First-principles data

r²SCAN+rVV10 predicts that an Ag2Te2Se(11-1) slab [R-3m] has an E_vac − EF of 5.2 eV.

r2SCAN gives a (001)-oriented surface of Sr26Zn12HfO40 (strontium zinc hafnium oxide) [Cm] (remark: may be polar) a specific surface energy of 0.9 J m-2.